Computed values

Formula & Case & Functional & Remark & (1+/1-) defect level below the bottom of the conduction band [eV] \\
\hline
Cl_O defect in amorphous InGaZnO$_4$ with a low mass density of 5.24 g cm⁻³ & on a host O site, original nearest neighbours Ga (1.86 Å), Ga (1.90 Å), Zn (2.03 Å) and Zn (2.27 Å) & DD-PBE0 & a learned potential made the glass; not checked against measurements; one site in one model; the ion has left its site, so it's more like an interstitial near a neutral vacancy; a lower form of another sort isn't counted & 0.27 \\